DFT results

transition-state theory on r2SCAN+rVV10 run on amorphous Si3N4 with 4.3 NH2 and 4.3 NH per 100 Å² of surface, reaction N-H* + Ta(NtBu)(NMe2)3 → N-Ta(NtBu)(NMe2)2* + HNMe2 (Ta(NtBu)(NMe2)3 = (tert-butylimido)tris(dimethylamido)tantalum), 1.16 nm² cell, gas at 10 Pa (remark: this method missed its lab check on sticking probabilities; crowded by its periodic images; its edge-sharing tetrahedra may be unusually reactive; one patch of a glass that a learned potential made; the slab has a lower form) finished: log₁₀ of the net reaction rate per surface site (s⁻¹) at 150 °C, side reactions ignored = 3.0, log₁₀ of the net reaction rate per surface site (s⁻¹) at 250 °C, side reactions ignored = 1.6, log₁₀ of the net reaction rate per surface site (s⁻¹) at 350 °C, side reactions ignored = 0.7, log₁₀ of the net reaction rate per surface site (s⁻¹) at 450 °C, side reactions ignored = 0.0
LC-ωPBE-D3(BJ)/SMD//B3LYP-D4 run on the aqueous cleavage of the Si-N bond of SiF3-NH2 (a cluster model of silicon nitride) by water, 3 further explicit waters, in pure water, associative path (remark: this method missed its lab check; ωB97M-V's Si-N barriers are far below those from measured etch rates) finished: activation free energy at 25 °C (largest rise from the reactants or any earlier minimum, on or off the pathway) = 44.5 kJ mol⁻¹, log₁₀(k_TST/s⁻¹) per bond (pure H₂O, 25 °C) = 5.0
DFT-r2SCAN run on amorphous In-Zn mixed oxide with a molar In-to-Zn ratio of 1:5, O atom (of those within 4 Å) whose 1s level changes most at an O vacancy (charge 0) (remark: such values missed their lab check; a learned potential made the glass; some sites may ionize in a larger cell) finished: absolute value of C_Q(¹⁷O), averaged over 8 sites = 2.75 MHz, ¹⁷O C_Q magnitude (min of 8 sites) = 1.32 MHz, greatest magnitude of C_Q = e²qQ/h for ¹⁷O among 8 sites = 4.25 MHz, 1σ spread in the magnitude of C_Q(¹⁷O) across 8 sites = 1.06 MHz, absolute value of C_Q(¹⁷O), averaged over the 3 sites with 1 In + 3 Zn coordination = 3.29 MHz, size of the quadrupole coupling C_Q of ¹⁷O (mean over the 3 sites where it's bonded to 4 Zn) = 2.22 MHz
DFT-HSE06 run on magnesium- and germanium-codoped wurtzite GaN, with 25% and 25% of cation sites occupied, respectively, stress-free, one quasi-random Ga24Mg12Ge12N48 cell, single domain (remark: the same calculation in r2SCAN+rVV10 missed its lab check) finished: piezoelectric strain constant d33 = 3.8 pm/V, piezoelectric strain constant d31 = -1.8 pm/V, piezoelectric strain constant d15 = -3.1 pm/V, effective piezoelectric coefficient d33,f of a clamped film along c = 2.81 pm/V